First-principles data

At the r2SCAN with HSE06 band edges level, a FeGe/AlGaAs2(001) stack (remark: this method failed a lab check: a barrier's change between two contacts on one III–V crystal; this method failed a lab check: a barrier's change between two nitrides or other such compounds on Si or Ge) shows an E_c − E_F at the interface of 0.95 eV and an E_F − E_v at the interface of 0.79 eV.